{"formula": "EuMn2P2", "sg": "P-3m1", "xc": "r2SCAN meta-GGA", "mean imaginary dielectric constant ε₂ due to interband transitions at wavelengths of 800 to 2500 nm": 6.8}
{"formula": "Ag5Au", "sg": "P4/mmm", "xc": "r2SCAN meta-GGA", "ΔH_f [eV/atom]": -0.03}